DFT results

| crystal | space group | case | theory | result |
|---|---|---|---|---|
| KCa2O6I | R3 | - | DD-r2SCANH | theoretical maximum bandgap in the neighbourhood of the Fermi energy 6.415 eV; theoretical energy separation between the highest filled and lowest empty states 6.415 eV |
| Sc2InN3 (001) surface | P4/nmm | 13.6 Å slab | DFT-r2SCAN | E_vac − E_CBM 3.7 eV |